| Formula | System | Functional | Remark | Result |
|---|---|---|---|---|
| substitutional Co atom in the top layer of Ru(10-11) | - | BEEF-vdW on rescaled rev-vdW-DF2 geometries | the same calculation in rev-vdW-DF2 missed its lab check on pure metals | energy of substituting an atom from ferromagnetic solid cobalt for ruthenium, with the removed atom going to solid ruthenium 0.05 eV |
| Ru-site Pt in amorphous Ru50Zr50 | site average | RPBE on r2SCAN geometries | not checked against measurements; a learned potential made the glass | formation energy of the substitutional atom, bulk Pt and Ru references -1.31 eV |
| W-site K in amorphous Ru46W28N26 | site average | PBEsol on r2SCAN geometries | not checked against measurements; a learned potential made the glass; only 2 sites gave a value | formation energy of the substitutional atom, bulk K and W references 3.55 eV |
| Mo-site Sn in amorphous MoN | site average | PBEsol on r2SCAN geometries | not checked against measurements; a learned potential made the glass | formation energy of the substitutional atom, bulk Sn and Mo references 2.88 eV |
| Zr substituted for one Ti atom 2.2 Å below the TiN(100) surface | - | RPBE on rescaled rev-vdW-DF2 geometries | the same calculation in rev-vdW-DF2 missed its lab check on pure metals | ΔE_sub (Zr from Zr(s), Ti to Ti(s)) 0.63 eV; segregation energy relative to the equivalent site 4.2 Å below the surface (negative if this site is favored) 0.19 eV |
| Ru-site La in amorphous Ru50Ti50 | site average | RPBE on r2SCAN geometries | not checked against measurements; a learned potential made the glass | formation energy of the substitutional atom, bulk La and Ru references 2.19 eV |
| Rh_Ti defect 1.1 Å beneath the Si/Ti-terminated (0001) surface of Ti5Si3 | - | BEEF-vdW on rescaled rev-vdW-DF2 geometries | the same calculation in rev-vdW-DF2 missed its lab check on pure metals | ΔE_sub (Rh from Rh(s), Ti to Ti(s)) -0.28 eV; segregation energy relative to the equivalent site 3.8 Å below the surface (negative if this site is favored) -0.08 eV |
| Ge_Ti defect 5.1 Å beneath the Si/Ti-terminated (210) surface of TiSi | b shortest, a longest axis (b < c < a) | rev-vdW-DF2 | this method missed its lab check on pure metals | ΔE_sub (Ge from Ge(s), Ti to Ti(s)) 4.07 eV |